DFT results

Within r2SCAN+rVV10, a shorted capacitor of polar (Pca21) Hf0.5Zr0.5O2 (001) between Ta-ended TaN(111) electrodes (10 cation planes thick, ordered alloy, rock-salt TaN strained to fit the film, abrupt single-domain model, polarization counted from cubic fluorite, at the interface that the polarization points toward) (remark: not checked against measurements; an electrode reconstructed) is found to have an areal density of contacts from the film's Hf to the electrode's Ta of 15.1 per nm², a shortest length of contacts from the film's Hf to the electrode's Ta of 2.92 Å and a mean length of contacts from the film's Hf to the electrode's Ta of 3.36 Å.